With r²SCAN, we obtain for Y3ThP4 [C2/m, no. 12] a volume of 23.5 Å³/atom.
With r2SCAN+rVV10, we obtain for CdCl2-type CdBr2 [R-3m] a volume of 28.8 Å³/atom.